DFT results

- In (P6_3/mmc), relaxed from P63/mmc: PW91 (remark: doubtful: it includes the strain energy of another functional's geometry) ΔE vs. BCC -6.72 meV/atom